First-principles data

Q: What does DD-r2SCAN + one-dimensional multiphonon theory with HSE06 coupling give for As on Si's site next to a vacancy of O in alpha-quartz SiO2 (P3221) (net spin 0 μB at charge +1 and 1 μB at charge 0, in a metastable form at charge 0) (remark: one vibration describes it poorly; from an extrapolated curve; near or past the s-wave limit, so it only shows fast capture; such values missed their lab check badly, and real capture can be far faster)?
A: The electron capture cross section by direct multiphonon emission at 300 K for the defect in charge state +1 is 5.4e-13 cm².

Task: estimate the r2SCAN + one-dimensional multiphonon theory with HSE06 coupling result for Pt at an interstitial site (Pt_i) in 4H-SiC (net spin moment: 1 μB for charge +1, 0 μB for charge 0) (remark: depends on where the coupling is taken; such values missed their lab check badly, and real capture can be far faster).
Answer: hole trapping cross-section at 300 K, direct multiphonon mechanism, trap charge 0 before capture 4.8e-15 cm²

Task: estimate the HSE06 + one-dimensional multiphonon theory result for Pd on Hf's site in monoclinic HfO2 (P21/c) (net spin 1 μB at charge -1 and 0 μB at charge -2, in a metastable form at charge -2) (remark: a lower electronic state was found; such values missed their lab check badly, and real capture can be far faster).
Answer: electron capture cross section by direct multiphonon emission at 300 K for the defect in charge state -1 7e-22 cm², electron capture cross section by direct multiphonon emission at 150 K for the defect in charge state -1 3.6e-23 cm², electron capture cross section by direct multiphonon emission at 450 K for the defect in charge state -1 6.2e-21 cm², direct multiphonon electron capture coefficient at 300 K for the defect in charge state -1 6.6e-15 cm³/s and local Arrhenius activation energy of the electron-capture cross-section σ_n at about 300 K, trap charge -1 before capture 0.13 eV

Task: estimate the HISS + one-dimensional multiphonon theory with HSE06 coupling result for a substitutional Ir impurity at the Ga site (Ir_Ga) in InGaZnO4 (P2/m, #10) (ordered cations, spin moment of 1 μB in the +3 charge state and 0 μB in the +2 charge state) (remark: the repulsion is overstated; depends on where the coupling is taken; such values missed their lab check badly, and real capture can be far faster).
Answer: hole trapping cross-section at 300 K, direct multiphonon mechanism, trap charge +2 before capture 2.7e-23 cm²

Task: estimate the HSE06 + one-dimensional multiphonon theory result for a substitutional F impurity at the N site (F_N) in hexagonal GaN (net spin moment: 1 μB for charge +1, 0 μB for charge 0) (remark: one charge is never the lowest (negative U); near or past the s-wave limit, so it only shows fast capture; such values missed their lab check badly, and real capture can be far faster).
Answer: electron capture cross section by direct multiphonon emission at 300 K for the defect in charge state +1 2.1e-12 cm², electron capture cross section by direct multiphonon emission at 150 K for the defect in charge state +1 4.2e-12 cm², electron capture cross section by direct multiphonon emission at 450 K for the defect in charge state +1 1.4e-12 cm², direct multiphonon electron capture coefficient at 300 K for the defect in charge state +1 5.6e-05 cm³/s and local Arrhenius activation energy of the electron-capture cross-section σ_n at about 300 K, trap charge +1 before capture -0.03 eV

Q: What does HSE06 + one-dimensional multiphonon theory give for a substitutional Si impurity at the Zr site (Si_Zr) in m-ZrO2 (net magnetization 0 μB (q = 0), 1 μB (q = -1), metastable geometry for q = -1) (remark: from an extrapolated curve; near or past the s-wave limit, so it only shows fast capture; such values missed their lab check badly, and real capture can be far faster)?
A: The electron capture cross section by direct multiphonon emission at 300 K for the defect in charge state 0 is 1.6e-15 cm², the electron capture cross section by direct multiphonon emission at 150 K for the defect in charge state 0 is 5.8e-16 cm², the electron capture cross section by direct multiphonon emission at 450 K for the defect in charge state 0 is 3e-15 cm², the direct multiphonon electron capture coefficient at 300 K for the defect in charge state 0 is 1.1e-08 cm³/s and the local Arrhenius activation energy of the electron-capture cross-section σ_n at about 300 K, trap charge 0 before capture is 0.04 eV.

Task: estimate the r2SCAN + one-dimensional multiphonon theory with HSE06 coupling result for Rh at an interstitial site (Rh_i) in beta-Si3N4 (net spin moment: 1 μB for charge +2, 2 μB for charge +1) (remark: other routes probably dominate; such values missed their lab check badly, and real capture can be far faster).
Answer: hole trapping cross-section at 300 K, direct multiphonon mechanism, trap charge +1 before capture 3.1e-24 cm²

Task: estimate the HSE06 + one-dimensional multiphonon theory result for Ni on C's site in C (Fd-3m) (net spin 3 μB at charge -1 and 2 μB at charge -2) (remark: from an extrapolated curve; other routes probably dominate; such values missed their lab check badly, and real capture can be far faster).
Answer: electron capture cross section by direct multiphonon emission at 300 K for the defect in charge state -1 1.5e-21 cm², electron capture cross section by direct multiphonon emission at 150 K for the defect in charge state -1 5.9e-23 cm², electron capture cross section by direct multiphonon emission at 450 K for the defect in charge state -1 1.1e-20 cm², direct multiphonon electron capture coefficient at 300 K for the defect in charge state -1 2.5e-14 cm³/s and local Arrhenius activation energy of the electron-capture cross-section σ_n at about 300 K, trap charge -1 before capture 0.13 eV